| crystal | space group | system | theory | cutoff frequency for 50% of the phonon heat transport [cm^-1] | cutoff frequency for 90% of the phonon heat transport [cm^-1] |
|---|---|---|---|---|---|
| Ba3LaInSe6 | R-3c | at 600 K | r2SCAN+rVV10 | 35 | 107 |
| Ga2Al4O9 | P-3c1 | at 600 K | r2SCAN | 108 | 290 |
| Ba2NdRuO6 | C2/m | at 300 K | r2SCAN | 109 | 329 |
| Nb3SeI3Br4 | P3m1 | at 600 K | r2SCAN+rVV10 | 30 | 71 |
| ZnMnTeSe | R3m | at 300 K | r2SCAN+rVV10 | 35 | 76 |
| BaSc2Si3O10 | P2_1/m | at 300 K | r2SCAN | 57 | 256 |
| LaAlO3 | Cmcm | at 600 K | r2SCAN | 56 | 322 |
| Mg5SeS4 | I4/mmm | at 300 K | r2SCAN | 72 | 203 |
| Ni8GeSi7 | P-1 | at 600 K | r2SCAN | 73 | 137 |
| cadmium thiogallate (CdGa2S4) | - | at 300 K | r2SCAN | 38 | 67 |
| Lu4Hf3O12 | P-1 | at 300 K | r2SCAN | 51 | 142 |
| InSiTe | R-3m | at 300 K | r2SCAN+rVV10 | 49 | 184 |